First-principles data

formula & symmetry & functional & states at the Fermi level [per eV per atom] \\
\hline
Nb$_{2}$CrSi$_{2}$ & P4/mbm & r2SCAN & 0.43 \\